ordered PtGe0.5Si0.5 in No. 51, (001) biaxial strain, ε = -2% by r²SCAN => lattice constant a 4.851 Å, lattice constant b 4.856 Å, lattice constant c 5.066 Å, density 13.66 g/cm³, mean distance to the nearest neighbour 2.495 Å, shortest distance from Ge to its first shell of neighbours 2.491 Å
In5AlP4As2 in No. 8, (001) biaxial strain, ε = +2% by PBEsol => lattice constant a 22.05 Å, lattice constant b 4.239 Å, lattice constant c 7.132 Å, density 4.638 g/cm³, mean distance to the nearest neighbour 2.520 Å, shortest distance from As to its first shell of neighbours 2.499 Å
ordered Hf0.5Zr0.5SiO4 in No. 21, -1% uniaxial deformation along [100] by PBE => lattice constant a 5.254 Å, lattice constant b 9.933 Å, lattice constant c 5.327 Å, density 5.423 g/cm³, mean distance to the nearest neighbour 1.843 Å, shortest distance from Zr to its first shell of neighbours 2.011 Å
Mn2FeZnC in P4/mmm by PBE => lattice constant a 3.880 Å, lattice constant c 3.755 Å, density 7.144 g/cm³, mean distance to the nearest neighbour 2.067 Å, shortest distance from C to its first shell of neighbours 1.877 Å, longest distance from C to its first shell of neighbours 1.940 Å
PbHgSe2 in No. 166, under 1 GPa by r²SCAN => lattice constant a 4.218 Å, lattice constant c 20.28 Å, density 9.023 g/cm³, mean distance to the nearest neighbour 2.929 Å
Ba2SrHfTi2O9 in No. 65, (001) biaxial strain, ε = +2% by r²SCAN => lattice constant a 5.811 Å, lattice constant b 17.40 Å, lattice constant c 3.998 Å, density 6.413 g/cm³, mean distance to the nearest neighbour 2.166 Å, shortest distance from Sr to its first shell of neighbours 2.839 Å
GaS, 2D sheet by PBEsol => lattice constant a 3.572 Å, mean distance to the nearest neighbour 2.331 Å, height between the outermost atoms 4.606 Å, shortest distance from Ga to its first shell of neighbours 2.331 Å, longest distance from Ga to its first shell of neighbours 2.433 Å
Cd2SnS3 in No. 164 by PBEsol => lattice constant a 3.909 Å, lattice constant c 9.506 Å, density 5.803 g/cm³, mean distance to the nearest neighbour 2.737 Å
Hf in No. 225 by PBEsol => lattice constant a 4.413 Å, density 13.80 g/cm³, mean distance to the nearest neighbour 3.120 Å; vs experiment: Hf (hcp, P63/mmc): density 13.3 g/cm³ (298 K)
GeSSe in No. 5 by PBEsol => lattice constant a 8.033 Å, lattice constant b 9.327 Å, lattice constant c 5.583 Å, density 4.053 g/cm³, mean distance to the nearest neighbour 2.287 Å; vs experiment: GeSSe (β): density 3.6 g/cm³ (phase obtained by shock compression)
ordered Fe2Ga0.5Al0.5B2 in No. 65, NSP calculation by PBE => lattice constant a 2.949 Å, lattice constant b 11.40 Å, lattice constant c 5.389 Å, density 6.659 g/cm³, mean distance to the nearest neighbour 2.021 Å
ordered Ga0.875Al0.125N in No. 156, (0001) biaxial strain, ε = +1% by PBEsol => lattice constant a 3.204 Å, lattice constant c 20.55 Å, density 5.699 g/cm³, mean distance to the nearest neighbour 1.945 Å, shortest distance from Al to its first shell of neighbours 1.897 Å, longest distance from Al to its first shell of neighbours 1.933 Å
PrMnCo8Ge2 in No. 141 by PBE => lattice constant a 9.904 Å, lattice constant c 6.451 Å
CsTaS3 in No. 186, (0001) biaxial strain, ε = +2% by r²SCAN => lattice constant a 7.565 Å, lattice constant c 6.029 Å, density 4.557 g/cm³, mean distance to the nearest neighbour 2.609 Å, shortest distance from Cs to its first shell of neighbours 3.789 Å, longest distance from Cs to its first shell of neighbours 3.859 Å
NaTi6Cr2O13 in No. 148 by PBE+U => lattice constant a 7.808 Å, lattice constant c 14.01 Å
Fe2O3 in R-3c, -2% uniaxial strain along [0001] by PBE => lattice constant a 4.820 Å, lattice constant c 13.05 Å, density 6.058 g/cm³, mean distance to the nearest neighbour 1.896 Å, shortest distance from Fe to its first shell of neighbours 1.896 Å, longest distance from Fe to its first shell of neighbours 1.962 Å; vs experiment: unstrained Fe2O3 (hematite, R-3c): a = 5.04, c = 13.76 Å; unstrained Fe2O3 (α (hematite), R-3c): density 5.26 g/cm³